DFT results

[r²SCAN] V₁₃Al₃ (space group Amm2): largest spin moment within a sphere = 1.62 μB
[r2SCAN+rVV10] PaSnI6 (space group C2/m): electron mass within layers = 2.7 m_e, electron density of states mass = 6.8 m_e, effective density of conduction states at 300 K = 4.4e+20 per cm³, distance to the next conduction band of its spin = 0.06 eV, hole density of states mass = 21 m_e, effective density of valence states at 300 K = 2.4e+21 per cm³
[r²SCAN] AcCuSn (space group P6₃/mmc): calculated band gap = 0.00 eV
[r²SCAN] La₂Co₂Zn₃ (space group C2/m): electrons per atom (filled shells, Zn 3d) = 10, band centre from the Fermi level (filled shells, Zn 3d) = -7.37 eV
[r2SCAN+rVV10] KCd₄As₃ (space group R-3m): formation energy = -0.34 eV per atom
[r²SCAN] LaNbRh₂Sb₂ (space group Pmn2₁): hole mass (along c) = 0.72 m_e, hole mass (along a) = 2.2 m_e, hole mass (along b) = 13 m_e
[r2SCAN+U] NaCr2Cl6 (space group C2/m): formation energy = -1.52 eV per atom
[r2SCAN+U] CrWO₄ (space group Cmmm): net magnetic moment = 0.67 μB per atom